DFT results

Ru(0001) (clean surface), surface Ru atom (bonded to 9 Ru, and to 2 C of the adsorbate; 0.2 Å above the adsorbate-free surface's top heavy atom) beside intact adsorbed CoCp(CO)2, coverage 0.99 per nm²; r2SCAN on r2SCAN+rVV10 geometries (remark: at best metastable, as a reacted form is lower); ground-state Bader charge of Ru: 0.17 e; q_Bader(Ru) with the core hole (hole charge included): -0.13 e